Relaxed structures from a DFT study of interstitial H near the interface of amorphous La2O3 on amorphous SiO2

They can include metastable forms and reference structures, such as a clean host or a free molecule. Learned potentials proposed many of the starting structures, and made any amorphous part.

A periodic cell (HLa36O124Si35, net moment 1 μB), relaxed in r2SCAN:
196
Lattice="11 0 0 0 11 0 0 0 26.0342" pbc="T T T"
Si 1.335 3.981 0.014
O 4.57 5.717 0.029
La 4.857 10.492 0.152
O 5.722 8.053 0.322
O 0.907 8.249 0.311
La 1.424 1.018 0.61
O 7.474 10.818 0.685
O 10.073 0.408 0.752
La 8.698 3.055 0.775
O 2.67 3.392 0.798
O 0.095 3.388 0.873
La 10.308 6.452 0.941
O 2.908 10.369 1.115
La 2.84 7.046 1.401
O 6.259 3.401 1.522
O 8.803 5.012 2.217
O 9.544 8.281 2.539
La 7.237 8.963 2.499
O 5.346 10.456 2.523
O 0.939 6.117 2.586
O 8.595 2.022 2.821
La 6.456 5.372 2.775
O 1.35 1.072 2.94
O 4.085 5.74 2.932
La 10.037 0.046 3.262
La 6.28 1.578 3.272
La 2.653 3.853 3.315
O 2.711 8.278 3.409
La 3.101 10.578 3.525
O 4.092 2.321 4.101
O 6.386 7.498 4.079
La 0.212 7.586 4.207
La 9.55 3.909 4.261
O 8.012 10.192 4.402
O 6.972 4.095 4.545
O 0.446 9.898 4.803
O 0.945 3.676 4.882
O 10.098 1.63 5.011
La 4.014 7.132 4.985
O 6.318 1.409 5.631
O 3.545 4.926 5.609
O 9.979 5.829 5.633
La 1.21 1.513 5.769
O 3.024 10.712 5.993
La 5.302 3.433 6.113
O 1.796 7.359 6.09
La 7.415 8.509 6.099
La 8.41 0.979 6.412
La 1.414 5.125 6.763
O 5.246 8.157 6.881
La 1.304 9.443 7.046
O 8.721 3.094 7.533
O 7.358 10.3 7.644
O 10.592 0.148 7.683
O 1.485 2.775 7.716
La 4.845 10.526 7.706
La 8.782 5.604 7.775
O 8.873 7.924 7.836
O 6.261 4.948 8.074
O 5.007 2 8.248
O 10.895 5.228 8.609
O 2.779 9.885 8.659
O 2.89 5.388 8.85
La 4.831 6.776 9.024
La 10.546 2.796 9.164
La 6.996 2.948 9.227
La 9.302 9.832 9.164
La 3.16 2.937 9.359
O 5.172 9.123 9.792
O 8.868 1.333 10.024
O 8.571 4.493 10.12
La 1.168 6.064 10.438
O 0.164 8.6 10.531
O 1.135 3.659 10.72
O 2.615 1.208 10.897
La 2.799 9.786 10.885
O 6.133 6.563 11.104
O 3.19 7.268 11.125
O 8.49 9.814 11.421
O 6.507 2.392 11.55
O 4.155 3.8 11.512
La 6.352 8.849 11.672
La 8.032 5.337 12.104
La 8.506 1.136 12.221
Si 5.373 3.164 12.398
O 4.797 10.516 12.427
La 1.984 2.575 12.56
O 10.649 6.241 12.626
La 10.282 8.747 12.652
La 4.249 6.088 12.768
O 0.003 1.436 13.007
O 1.551 9.693 13.092
O 8.837 3.358 13.239
O 5.998 4.428 13.183
O 1.942 5.053 13.186
O 8.183 7.578 13.348
O 4.6 2.073 13.378
Si 4.72 0.467 13.702
Si 0.565 5.618 13.813
O 5.675 7.689 13.889
O 9.489 10.681 14.029
Si 10.591 0.775 14.442
O 3.33 0.21 14.506
Si 2.047 10.2 14.526
O 6.091 0.307 14.596
Si 7.131 7.724 14.581
Si 9.458 3.486 14.712
O 10.754 4.489 14.672
O 0.943 6.841 14.884
O 0.865 0.097 15.227
O 9.951 2.042 15.293
O 3.518 6.351 15.399
O 2.51 8.898 15.396
O 7.364 9.122 15.386
O 8.291 4.083 15.691
O 7.427 6.572 15.694
Si 2.219 7.355 15.731
Si 6.708 10.498 15.87
O 5.649 4.745 16.152
Si 7.244 5.122 16.354
O 7.813 0.396 16.643
Si 4.239 5.402 16.563
O 3.125 4.278 16.913
O 5.481 10.211 16.891
O 2.073 7.287 17.349
O 0.978 2.876 17.682
O 4.479 6.384 17.831
Si 8.292 1.136 17.986
O 7.578 5.144 17.956
O 9.9 1.321 18.07
Si 2.391 3.511 18.133
O 7.564 2.571 18.161
Si 3.33 7.4 18.383
Si 5.181 9.853 18.428
O 3.902 8.887 18.494
O 3.407 2.348 18.596
Si 10.753 2.546 18.695
O 9.764 3.826 18.85
Si 8.139 3.922 18.861
O 6.496 9.138 19.098
O 4.822 0.204 19.243
O 7.885 0.314 19.305
O 1.985 4.514 19.35
Si 3.764 1.293 19.764
O 2.878 6.915 19.832
Si 7.577 9.925 20.022
O 0.357 2.172 20.162
O 2.423 0.538 20.268
O 8.997 9.178 20.305
O 7.648 4.021 20.397
Si 2.526 5.496 20.508
Si 1.08 1.021 21.044
O 4.414 2.146 20.979
O 3.853 4.792 21.087
O 0.036 10.796 21.137
O 0.32 8.196 21.201
Si 10.251 9.404 21.321
O 6.82 10.246 21.406
O 1.478 5.892 21.693
Si 4.409 3.498 21.864
Si 7.471 3.775 21.98
Si 1.339 7.435 22.212
O 2.855 8.057 22.236
O 5.893 3.824 22.358
O 1.54 1.567 22.499
O 8.024 2.313 22.462
O 8.174 4.958 22.803
O 9.633 9.467 22.819
Si 6.276 10.136 22.891
O 4.733 9.688 23.039
O 3.504 3.273 23.186
Si 3.868 8.373 23.443
O 6.338 0.576 23.628
Si 2.38 2.204 23.75
O 0.808 7.684 23.724
O 7.169 9.063 23.702
Si 7.57 1.64 23.883
O 8.974 7.143 23.899
O 4.873 7.205 23.877
Si 8.733 8.713 23.932
H 0.087 10.355 24.013
Si 8.317 5.685 24.243
O 0.897 10.258 24.53
O 8.79 0.789 24.557
O 1.313 3.071 24.63
O 3.19 1.255 24.761
O 2.99 8.73 24.781
O 7.06 2.742 24.904
Si 1.328 8.707 24.903
O 6.884 5.984 24.957
O 9.241 4.956 25.298
Si 5.526 6.794 25.347
O 9.181 9.293 25.373
La 4.878 3.354 25.764
O 1.375 5.558 25.885
Si 8.86 10.823 25.916

A periodic cell (HLa36O124Si35, charge -1), relaxed in r2SCAN:
196
Lattice="11 0 0 0 11 0 0 0 26.0342" pbc="T T T"
Si 1.472 3.977 0.021
O 4.526 5.811 0.067
La 4.805 10.486 0.065
O 1.321 5.558 0.16
O 5.684 8.133 0.294
O 0.868 8.213 0.32
La 1.284 0.748 0.417
O 0.161 3.108 0.428
O 7.322 10.848 0.584
La 8.745 3.015 0.7
O 9.897 0.412 0.809
O 2.687 3.398 1.001
La 10.267 6.535 0.966
O 2.947 10.226 1.144
La 2.763 7.176 1.434
O 6.003 3.326 1.561
O 8.797 4.961 2.177
La 7.183 9.069 2.5
O 5.327 10.665 2.466
O 9.465 8.361 2.611
La 6.397 5.381 2.678
O 0.826 6.207 2.71
O 8.576 2.081 2.808
O 1.238 0.917 2.966
O 4.077 5.843 2.97
La 10.014 0.075 3.279
La 6.293 1.67 3.373
La 2.703 3.943 3.354
O 2.641 8.348 3.491
La 3.118 10.645 3.495
O 6.352 7.556 4.038
O 3.969 2.27 4.195
La 9.526 3.959 4.247
La 0.132 7.63 4.308
O 7.897 10.278 4.429
O 6.871 4.126 4.48
O 0.936 3.73 4.871
O 10.083 1.709 5.024
La 3.986 7.208 5.002
O 0.247 9.927 5.007
O 3.548 4.991 5.647
O 6.337 1.517 5.728
La 1.237 1.553 5.689
O 9.897 5.848 5.67
O 3.02 10.661 5.99
La 7.418 8.511 6.087
La 5.299 3.517 6.182
O 1.762 7.397 6.191
La 8.435 0.978 6.43
La 1.421 5.134 6.789
O 5.265 8.166 6.897
La 1.293 9.509 7.107
O 8.724 3.089 7.585
O 1.519 2.764 7.684
O 7.362 10.304 7.653
La 4.845 10.549 7.7
O 10.565 0.261 7.816
La 8.789 5.613 7.832
O 8.859 7.935 7.863
O 6.265 4.955 8.075
O 5.014 2.009 8.304
O 10.909 5.199 8.635
O 2.778 10.089 8.705
O 2.903 5.34 8.876
La 4.832 6.755 9.031
La 10.566 2.706 9.122
La 9.288 9.841 9.186
La 7.008 2.936 9.267
La 3.144 2.874 9.39
O 5.143 9.108 9.792
O 8.847 1.347 10.074
O 8.539 4.528 10.149
La 1.185 6.005 10.463
O 0.182 8.626 10.536
O 1.127 3.618 10.741
La 2.81 9.787 10.906
O 2.627 1.196 10.988
O 6.127 6.555 11.109
O 3.193 7.248 11.113
O 8.494 9.816 11.437
O 4.159 3.784 11.53
O 6.512 2.377 11.591
La 6.359 8.845 11.655
La 8.032 5.325 12.136
La 8.508 1.123 12.265
Si 5.369 3.152 12.425
O 4.824 10.518 12.431
La 1.979 2.58 12.607
O 10.694 6.255 12.69
La 10.306 8.741 12.653
La 4.267 6.096 12.77
O 0.021 1.391 13.021
O 1.589 9.625 13.144
O 8.885 3.349 13.237
O 5.996 4.42 13.203
O 1.99 5.069 13.185
O 8.2 7.566 13.314
O 4.598 2.062 13.411
Si 4.739 0.452 13.717
Si 0.623 5.612 13.854
O 5.699 7.722 13.873
O 9.517 10.644 14.057
O 3.367 0.155 14.536
Si 10.617 0.74 14.462
O 6.122 0.302 14.599
Si 7.16 7.733 14.554
Si 2.076 10.156 14.573
Si 9.512 3.467 14.709
O 10.842 4.422 14.66
O 1.006 6.776 14.979
O 0.896 0.078 15.248
O 9.96 2.011 15.296
O 7.445 9.13 15.341
O 3.599 6.352 15.422
O 2.511 8.873 15.485
O 8.361 4.11 15.67
O 7.437 6.573 15.66
Si 2.284 7.316 15.812
Si 6.723 10.461 15.864
O 5.716 4.695 16.131
Si 7.295 5.126 16.338
Si 4.303 5.344 16.551
O 7.753 0.375 16.716
O 3.157 4.236 16.841
O 5.468 10.043 16.799
O 2.181 7.207 17.431
O 1.024 2.802 17.593
O 7.659 5.189 17.93
O 4.577 6.264 17.852
Si 8.273 1.166 18.023
O 9.89 1.294 18.062
O 7.604 2.635 18.131
Si 2.409 3.485 18.073
Si 5.251 9.772 18.373
Si 3.45 7.267 18.466
O 3.447 2.354 18.552
Si 10.805 2.512 18.63
O 4.036 8.747 18.577
O 9.858 3.832 18.724
Si 8.243 3.965 18.822
O 6.64 9.178 19.002
O 4.843 0.159 19.078
O 1.959 4.526 19.241
O 7.831 0.443 19.388
Si 3.818 1.243 19.67
O 3.064 6.745 19.916
Si 7.62 9.988 20.021
O 0.421 2.172 20.088
O 2.464 0.502 20.16
O 9.091 9.354 20.277
O 7.867 4.085 20.381
Si 2.441 5.383 20.534
O 4.591 2.038 20.839
Si 1.202 1.088 21.028
O 0.342 8.3 21.221
O 3.527 4.477 21.269
O 0.122 10.906 21.266
Si 10.3 9.528 21.376
O 6.755 10.146 21.371
O 1.342 5.927 21.605
Si 4.451 3.293 21.85
Si 7.486 3.841 21.93
O 5.892 3.967 22.08
Si 1.298 7.447 22.218
O 2.845 7.998 22.243
O 1.864 1.805 22.299
O 7.958 2.37 22.466
O 8.126 4.997 22.843
O 9.547 9.48 22.795
Si 6.237 10.109 22.873
O 4.692 9.668 23.081
O 3.948 2.781 23.271
Si 3.841 8.323 23.456
O 6.309 0.569 23.561
O 0.796 7.65 23.741
O 7.129 9.056 23.708
O 4.903 7.181 23.848
Si 7.48 1.679 23.869
Si 2.425 2.136 23.883
Si 8.708 8.739 23.933
O 8.947 7.164 23.953
Si 8.287 5.71 24.284
H 1.097 1.593 24.353
O 8.713 0.865 24.57
O 2.102 3.652 24.561
O 0.903 10.245 24.646
O 2.991 8.606 24.82
O 6.932 2.755 24.906
Si 1.285 8.749 24.904
O 6.863 5.997 25.045
O 3.344 1.28 25.059
O 9.214 4.97 25.329
Si 5.503 6.848 25.351
O 9.089 9.311 25.395
La 4.708 3.495 25.659
Si 8.75 10.844 25.88

A periodic cell (HLa36O124Si35, charge -1), relaxed in r2SCAN:
196
Lattice="11 0 0 0 11 0 0 0 26.0342" pbc="T T T"
O 4.617 5.726 0.017
Si 1.486 4.008 0.13
La 4.826 10.449 0.054
O 5.676 8.079 0.245
La 1.163 0.918 0.359
O 0.931 8.232 0.361
O 7.332 10.681 0.587
La 8.916 2.973 0.665
O 9.898 0.172 0.848
O 2.841 3.396 0.85
La 10.378 6.45 0.954
O 0.26 3.553 1.093
O 2.948 10.452 1.054
La 2.867 7.122 1.38
O 6.01 3.25 1.571
O 8.806 5.027 2.198
O 5.34 10.581 2.439
La 7.226 8.981 2.477
O 0.972 6.165 2.644
O 9.514 8.307 2.643
La 6.476 5.303 2.739
O 8.624 2.025 2.788
O 1.215 0.947 2.888
O 4.126 5.794 2.927
La 10.04 0.014 3.276
La 2.727 3.89 3.276
La 6.357 1.566 3.379
O 2.736 8.351 3.409
La 3.101 10.67 3.418
O 6.401 7.479 4.048
O 3.996 2.219 4.124
La 9.661 3.903 4.143
La 0.203 7.591 4.248
O 7.89 10.268 4.383
O 6.94 4.005 4.506
O 1.007 3.68 4.836
O 10.116 1.676 5.036
La 4.023 7.18 4.953
O 0.331 9.879 4.951
O 3.584 4.953 5.601
O 10.016 5.775 5.632
La 1.273 1.525 5.688
O 6.282 1.401 5.752
O 3.032 10.684 5.969
O 1.812 7.376 6.135
La 7.425 8.516 6.066
La 5.306 3.465 6.153
La 8.442 0.99 6.422
La 1.446 5.117 6.741
O 5.274 8.174 6.87
La 1.324 9.476 7.07
O 8.724 3.068 7.593
O 7.391 10.297 7.643
La 4.867 10.578 7.638
O 1.538 2.753 7.672
O 10.575 0.214 7.789
La 8.819 5.584 7.754
O 8.887 7.91 7.798
O 6.27 4.952 8.047
O 5.02 2.018 8.295
O 10.92 5.18 8.589
O 2.812 10.03 8.67
O 2.91 5.367 8.854
La 4.847 6.775 9.006
La 10.584 2.701 9.11
La 9.292 9.812 9.159
La 7.014 2.964 9.261
La 3.163 2.916 9.371
O 5.174 9.109 9.799
O 8.866 1.349 10.067
O 8.549 4.549 10.134
La 1.162 6.031 10.42
O 0.143 8.557 10.515
O 1.131 3.629 10.717
O 2.636 1.206 10.944
La 2.859 9.799 10.873
O 6.125 6.557 11.108
O 3.181 7.264 11.11
O 8.501 9.805 11.428
O 4.159 3.802 11.529
O 6.52 2.412 11.585
La 6.368 8.839 11.669
La 8.035 5.336 12.124
La 8.507 1.13 12.244
Si 5.375 3.177 12.424
O 4.846 10.535 12.431
La 1.978 2.575 12.573
O 10.647 6.232 12.64
La 10.298 8.737 12.64
La 4.244 6.096 12.756
O 10.997 1.431 13.021
O 1.566 9.695 13.079
O 5.989 4.443 13.213
O 1.945 5.051 13.187
O 8.837 3.354 13.264
O 4.606 2.082 13.403
O 8.189 7.585 13.369
Si 4.745 0.475 13.712
Si 0.57 5.611 13.821
O 5.676 7.693 13.89
O 9.503 10.662 14.05
O 3.354 0.193 14.505
Si 10.598 0.764 14.456
Si 2.063 10.194 14.515
O 6.114 0.325 14.615
Si 7.127 7.726 14.593
Si 9.466 3.48 14.732
O 10.769 4.476 14.683
O 0.953 6.831 14.894
O 0.887 0.093 15.225
O 9.957 2.032 15.312
O 3.528 6.338 15.413
O 2.524 8.886 15.379
O 7.347 9.12 15.411
O 8.307 4.095 15.712
O 7.414 6.571 15.709
Si 2.232 7.348 15.735
Si 6.716 10.508 15.893
O 5.655 4.735 16.193
Si 7.25 5.123 16.38
Si 4.242 5.398 16.59
O 7.84 0.381 16.669
O 3.12 4.283 16.948
O 5.477 10.255 16.906
O 2.082 7.301 17.351
O 0.976 2.88 17.729
O 4.479 6.389 17.85
Si 8.296 1.141 18.012
O 7.595 5.152 17.982
O 9.905 1.314 18.128
O 7.581 2.588 18.131
Si 2.389 3.519 18.175
Si 3.332 7.412 18.396
Si 5.19 9.873 18.443
O 3.918 8.894 18.495
O 3.403 2.346 18.617
Si 10.761 2.541 18.754
O 9.771 3.824 18.887
Si 8.147 3.917 18.878
O 6.52 9.16 19.079
O 4.814 0.209 19.274
O 7.832 0.365 19.339
O 1.993 4.523 19.392
Si 3.77 1.309 19.8
O 2.857 6.939 19.838
Si 7.588 9.945 20.031
O 0.369 2.183 20.219
O 2.44 0.568 20.34
O 9.037 9.251 20.265
O 7.645 3.965 20.411
Si 2.519 5.531 20.543
O 4.446 2.197 20.974
Si 1.097 1.045 21.132
O 3.88 4.85 21.087
O 0.294 8.206 21.238
O 0.062 10.818 21.201
Si 10.249 9.437 21.36
O 6.799 10.196 21.409
O 1.464 5.911 21.723
Si 4.437 3.55 21.857
Si 7.491 3.697 21.998
Si 1.293 7.453 22.276
O 2.818 8.052 22.253
O 5.918 3.847 22.382
O 7.982 2.211 22.456
O 1.589 1.643 22.553
O 8.245 4.827 22.836
O 9.529 9.456 22.787
Si 6.236 10.097 22.891
O 4.694 9.649 23.046
O 3.538 3.351 23.179
Si 3.834 8.332 23.459
O 6.239 0.556 23.597
O 8.927 7.098 23.724
O 7.114 9.023 23.712
Si 2.454 2.27 23.789
O 4.865 7.152 23.82
O 0.791 7.716 23.786
Si 7.548 1.528 23.885
Si 8.694 8.663 23.895
Si 8.346 5.664 24.217
O 8.655 0.517 24.488
O 1.47 3.166 24.719
O 0.921 10.312 24.678
O 3.325 1.34 24.775
O 3.013 8.653 24.832
O 7.105 2.638 24.938
O 6.89 5.956 24.916
Si 1.304 8.813 24.953
H 10.389 2.046 25.322
O 9.275 5.021 25.32
Si 5.54 6.8 25.288
O 9.094 9.095 25.403
La 4.925 3.458 25.682
Si 8.764 10.649 25.885
O 1.526 5.586 25.97

A periodic cell (HLa36O124Si35, charge -1), relaxed in r2SCAN:
196
Lattice="11 0 0 0 11 0 0 0 26.0342" pbc="T T T"
Si 1.35 3.919 0.067
O 5.71 8.093 0.276
O 0.981 8.24 0.303
La 1.378 0.879 0.467
O 7.427 10.853 0.614
O 9.994 0.483 0.828
La 8.747 2.992 0.751
O 2.737 3.387 0.801
La 10.328 6.503 0.856
O 0.133 3.314 0.951
O 3.111 10.513 1.044
La 2.823 7.079 1.34
O 6.027 3.307 1.552
O 8.803 5.014 2.166
O 0.915 6.15 2.549
La 7.235 9.028 2.458
O 5.442 10.578 2.495
O 9.549 8.351 2.571
La 6.485 5.367 2.748
O 1.316 0.888 2.932
O 8.592 2.061 2.868
O 4.129 5.796 2.908
La 10.066 0.039 3.272
La 2.777 3.897 3.261
La 6.34 1.598 3.396
O 2.711 8.32 3.372
La 3.219 10.606 3.421
O 6.407 7.518 4.033
O 3.975 2.204 4.147
La 9.677 3.929 4.164
La 0.216 7.591 4.195
O 7.958 10.268 4.403
O 6.93 4.097 4.521
O 1.043 3.724 4.785
La 4.03 7.188 4.95
O 0.29 9.854 4.947
O 10.197 1.686 5.022
La 1.379 1.544 5.611
O 3.611 4.972 5.589
O 10.019 5.79 5.619
O 6.355 1.472 5.734
O 3.052 10.65 5.954
O 1.816 7.376 6.097
La 7.454 8.51 6.066
La 5.347 3.505 6.187
La 8.495 0.969 6.394
La 1.464 5.125 6.734
O 5.293 8.162 6.867
La 1.313 9.474 7.052
O 1.59 2.744 7.625
O 8.763 3.051 7.588
O 7.406 10.298 7.627
La 4.88 10.535 7.678
O 10.583 0.205 7.824
La 8.83 5.571 7.778
O 8.884 7.896 7.826
O 6.279 4.932 8.053
O 5.047 1.992 8.301
O 10.939 5.16 8.578
O 2.817 9.954 8.661
O 2.921 5.367 8.841
La 4.857 6.771 9.026
La 10.629 2.639 9.068
La 9.293 9.8 9.182
La 7.052 2.927 9.267
La 3.191 2.915 9.357
O 5.194 9.106 9.796
O 8.89 1.349 10.083
O 8.53 4.569 10.131
La 1.162 6.004 10.424
O 0.145 8.562 10.536
O 1.145 3.609 10.691
O 2.628 1.188 10.9
La 2.839 9.779 10.875
O 6.117 6.562 11.124
O 3.178 7.248 11.115
O 8.504 9.803 11.447
O 4.159 3.793 11.523
O 6.527 2.406 11.584
La 6.369 8.839 11.694
La 8.033 5.337 12.135
La 8.518 1.129 12.268
Si 5.378 3.171 12.418
O 4.841 10.532 12.428
La 1.984 2.554 12.55
O 10.624 6.213 12.632
La 10.299 8.729 12.664
La 4.239 6.089 12.773
O 10.998 1.442 13.038
O 1.568 9.716 13.08
O 5.984 4.439 13.208
O 1.914 5.027 13.18
O 8.823 3.349 13.28
O 4.607 2.075 13.394
O 8.177 7.596 13.393
Si 4.763 0.471 13.713
Si 0.544 5.597 13.82
O 5.663 7.7 13.9
O 9.52 10.658 14.068
O 3.376 0.184 14.512
Si 10.608 0.769 14.474
Si 2.076 10.199 14.52
O 6.158 0.334 14.585
Si 7.111 7.731 14.617
O 10.733 4.487 14.704
Si 9.443 3.473 14.755
O 0.932 6.835 14.87
O 0.907 0.107 15.233
O 9.949 2.026 15.328
O 3.493 6.313 15.396
O 2.516 8.874 15.367
O 7.328 9.123 15.444
O 8.268 4.063 15.731
O 7.383 6.548 15.706
Si 2.21 7.34 15.724
Si 6.682 10.517 15.91
O 5.61 4.709 16.178
Si 7.206 5.101 16.379
Si 4.202 5.379 16.585
O 7.741 0.367 16.801
O 5.351 10.282 16.802
O 3.065 4.284 16.964
O 2.064 7.293 17.339
O 0.893 2.9 17.756
O 4.467 6.395 17.818
O 7.535 5.131 17.979
Si 8.199 1.107 18.167
O 9.813 1.312 18.209
Si 2.31 3.544 18.198
O 7.487 2.561 18.282
Si 3.328 7.424 18.37
Si 5.154 9.897 18.358
O 3.89 8.912 18.454
O 3.326 2.389 18.675
Si 10.689 2.545 18.796
O 6.549 9.198 18.847
Si 8.067 3.933 18.935
O 9.691 3.82 18.957
O 4.779 0.238 19.193
O 1.905 4.588 19.381
O 7.779 0.33 19.515
Si 3.727 1.294 19.796
O 2.893 6.959 19.825
Si 7.46 9.837 20.058
O 0.354 2.191 20.237
O 2.395 0.523 20.301
O 8.936 9.178 20.355
O 7.548 4.117 20.453
Si 2.525 5.556 20.522
O 4.404 2.144 21.01
O 3.862 4.795 21.007
Si 1.054 0.999 21.102
O 0.387 8.262 21.168
O 10.963 10.821 21.165
O 6.39 9.744 21.266
Si 10.227 9.394 21.35
O 1.567 6.002 21.752
Si 4.367 3.526 21.853
Si 7.402 3.866 22.041
Si 1.427 7.575 22.222
O 2.946 8.209 22.223
O 5.821 3.878 22.436
O 1.573 1.542 22.536
O 7.975 2.424 22.514
H 7.855 10.938 22.457
O 8.099 5.076 22.839
O 9.682 9.286 22.847
Si 6.536 10.252 22.842
O 3.407 3.372 23.147
O 4.896 9.775 23.269
Si 3.984 8.463 23.439
O 0.905 7.811 23.729
O 6.224 0.664 23.779
Si 2.401 2.216 23.762
O 4.942 7.203 23.799
O 7.221 9.067 23.799
Si 7.524 1.669 23.901
Si 8.775 8.713 24.022
O 8.997 7.132 24.203
Si 8.299 5.668 24.333
O 8.793 0.918 24.62
O 1.305 3.001 24.689
O 1.022 10.385 24.729
O 3.341 1.384 24.773
O 3.102 8.701 24.82
O 7.051 2.804 24.945
Si 1.403 8.867 24.918
O 6.853 5.91 25.07
O 9.241 4.857 25.311
Si 5.518 6.836 25.294
O 9.236 9.354 25.438
La 4.891 3.518 25.642
O 1.348 5.495 25.906
La 4.96 10.464 25.918
Si 8.858 10.875 25.903
O 4.501 5.79 25.99

A periodic cell (HLa36O124Si35, charge +1), relaxed in r2SCAN:
196
Lattice="11 0 0 0 11 0 0 0 26.0342" pbc="T T T"
O 0.915 8.101 0.194
O 5.606 8.111 0.215
La 1.291 0.633 0.447
O 7.361 10.81 0.51
O 2.721 3.455 0.738
O 9.921 0.383 0.839
La 8.698 2.996 0.841
O 0.11 3.209 0.885
La 10.218 6.546 0.964
O 3 10.153 1.063
La 2.876 7.402 1.417
O 6.066 3.437 1.552
O 8.852 4.958 2.269
O 1.024 6.191 2.371
O 5.358 10.745 2.361
O 9.416 8.203 2.5
La 7.2 9.119 2.502
O 1.245 0.694 2.845
La 6.517 5.493 2.809
O 8.537 2.05 2.934
O 4.158 5.952 2.886
La 2.733 4.138 3.233
La 10.03 0.045 3.348
La 6.274 1.715 3.449
O 2.681 8.405 3.486
La 3.215 10.671 3.453
O 3.749 2.248 4.133
O 6.377 7.614 4.052
La 9.56 3.919 4.343
La 0.159 7.489 4.262
O 7.85 10.324 4.355
O 6.857 4.171 4.529
O 0.989 3.927 4.751
O 10.304 1.684 5.032
La 4.029 7.265 5.032
O 10.869 9.603 5.044
La 1.536 1.745 5.565
O 3.604 5.037 5.572
O 9.864 5.89 5.637
O 6.396 1.605 5.713
O 2.899 10.719 5.921
O 1.758 7.416 6.107
La 7.512 8.532 6.1
La 5.337 3.595 6.279
La 8.531 0.985 6.414
La 1.483 5.196 6.826
O 5.327 8.205 6.873
La 1.221 9.549 7.057
O 8.787 3.071 7.549
O 1.617 2.803 7.61
O 7.407 10.347 7.605
La 4.884 10.481 7.786
O 10.552 0.243 7.888
La 8.794 5.603 7.888
O 8.801 7.911 7.957
O 6.27 4.924 8.073
O 5.046 1.986 8.308
O 10.941 5.2 8.618
O 2.821 9.779 8.646
O 2.93 5.369 8.843
La 10.636 2.635 9.077
La 4.851 6.808 9.093
La 7.063 2.882 9.292
La 9.263 9.832 9.259
La 3.202 2.91 9.386
O 5.266 9.125 9.779
O 8.883 1.361 10.095
O 8.511 4.54 10.144
La 1.18 5.987 10.482
O 0.184 8.686 10.596
O 1.143 3.611 10.693
O 2.561 1.171 10.861
La 2.687 9.752 10.896
O 3.194 7.249 11.113
O 6.105 6.577 11.153
O 4.155 3.774 11.525
O 8.472 9.828 11.498
O 6.513 2.368 11.595
La 6.335 8.867 11.746
La 8.021 5.335 12.158
La 8.529 1.143 12.308
Si 5.366 3.142 12.425
O 4.716 10.489 12.433
La 1.976 2.547 12.559
O 10.628 6.225 12.644
La 10.277 8.743 12.724
La 4.251 6.082 12.798
O 0.026 1.415 13.074
O 1.925 5.044 13.139
O 1.548 9.678 13.148
O 5.98 4.41 13.211
O 8.853 3.36 13.282
O 4.575 2.046 13.386
O 8.167 7.572 13.381
Si 4.699 0.438 13.712
Si 0.565 5.602 13.817
O 5.665 7.684 13.935
O 9.506 10.669 14.092
Si 10.613 0.756 14.512
O 3.337 0.188 14.562
O 6.106 0.267 14.554
Si 7.124 7.715 14.624
Si 2.059 10.174 14.584
O 10.789 4.467 14.694
Si 9.482 3.479 14.756
O 0.962 6.824 14.877
O 0.878 0.065 15.296
O 9.964 2.032 15.341
O 3.522 6.294 15.407
O 2.532 8.859 15.43
O 7.374 9.115 15.421
O 8.321 4.084 15.731
O 7.421 6.557 15.726
Si 2.233 7.313 15.748
Si 6.705 10.499 15.869
O 5.67 4.702 16.179
Si 7.258 5.108 16.392
O 7.787 0.425 16.643
Si 4.249 5.347 16.575
O 3.132 4.222 16.922
O 5.456 10.219 16.865
O 2.08 7.225 17.363
O 0.969 2.828 17.722
O 4.494 6.337 17.834
Si 8.271 1.136 18.005
O 7.606 5.145 17.99
O 9.88 1.299 18.116
Si 2.39 3.464 18.144
O 7.561 2.579 18.201
Si 3.347 7.353 18.385
Si 5.177 9.821 18.398
O 3.905 8.846 18.47
O 3.412 2.314 18.624
Si 10.754 2.505 18.754
O 9.77 3.791 18.935
Si 8.148 3.922 18.903
O 6.502 9.097 19.033
O 4.827 0.156 19.244
O 7.832 0.3 19.304
O 1.984 4.483 19.349
Si 3.747 1.22 19.762
O 2.926 6.861 19.842
Si 7.581 9.873 19.966
O 2.403 0.434 20.205
O 0.379 2.115 20.212
O 9.016 9.151 20.198
O 7.623 4.057 20.431
Si 2.54 5.448 20.507
Si 1.095 0.914 21.044
O 4.368 2.049 21.019
O 3.832 4.705 21.116
O 0.309 8.147 21.119
O 0.009 10.736 21.154
Si 10.223 9.338 21.278
O 6.839 10.131 21.374
O 1.51 5.873 21.7
Si 4.38 3.408 21.884
Si 7.437 3.795 22.004
Si 1.348 7.443 22.136
O 2.841 8.12 22.139
O 5.858 3.754 22.397
O 1.676 1.396 22.483
O 8.053 2.37 22.502
O 9.533 9.28 22.73
O 8.07 4.997 22.865
Si 6.29 10.125 22.853
O 4.726 9.735 23.018
O 3.494 3.192 23.236
Si 3.861 8.397 23.346
O 6.368 0.583 23.552
O 4.919 7.236 23.713
O 0.831 7.628 23.662
Si 2.466 2.005 23.758
O 7.132 9.076 23.751
Si 7.574 1.651 23.886
Si 8.698 8.685 23.949
O 8.861 7.106 24.11
Si 8.193 5.642 24.339
O 8.814 0.827 24.545
H 1.064 5.512 24.613
O 0.889 10.251 24.635
O 1.311 2.755 24.652
O 3.006 8.652 24.71
O 3.344 1.152 24.813
Si 1.309 8.743 24.817
O 7.009 2.689 24.96
O 6.712 5.869 25.037
Si 5.402 6.853 25.244
O 9.116 4.897 25.387
O 9.175 9.296 25.365
O 1.183 5.293 25.544
La 4.912 3.624 25.679
O 4.313 5.863 25.895
Si 8.813 10.816 25.858
Si 1.313 3.714 26.006
La 4.904 10.481 26.023
